Simulation summary

C [Fd-3m], Mo on C's site, charge 0, spin 1, about Td symmetry, nucleus: Mo with 12 C at 1.86 to 2.59 Å, part of the defect and with the most spin / r2SCAN on HSE06 geometries (remark: not checked against measurements) / ⁹⁵Mo quadrupolar coupling constant C_Q: 0.00 MHz